DFT results

β-Si3N4(0001) with 6.0 NH2 and 6.0 NH per nm², surface N atom (bonded to 2 Si, and to Zn of the adsorbate; 1.4 Å below the adsorbate-free surface's top heavy atom) beside the adsorbed product of the step N-H* + ZnEt2 → N-ZnEt* + C2H6, coverage 0.67 per nm² by r2SCAN ΔSCF on r2SCAN+rVV10 geometries (remark: its lab check passed, but had no case like this; the product may have lower forms) -> N 1s BE (vs. E_vac of the adsorbate-free surface, one-point calibration to experiment) 399.74 eV, EB(N 1s) − EB(substrate N 1s) -0.68 eV, N 1s initial-state shift vs. the substrate line -0.58 eV, core-hole screening contribution to the N 1s BE shift relative to the substrate signal -0.10 eV
low-cristobalite SiO2 (101) facet terminated by single silanols at 4.9/nm², N atom (in C4H14HfN3; bonded to 2 H and Hf; accepting an H bond from O) of the adsorbed product of the step O-Hf(C5H5)(NMe2)2* + NH3 → O-Hf(NH2)(NMe2)2* + CpH (earlier: HfCp(NMe2)3 binds at O-H and loses NMe2 as HNMe2), coverage = 0.61/nm2 by r2SCAN ΔSCF on r2SCAN+rVV10 geometries (remark: its lab check passed, but had no case like this; the product may have lower forms) -> N 1s BE (vs. E_vac of the adsorbate-free surface, one-point calibration to experiment) 403.42 eV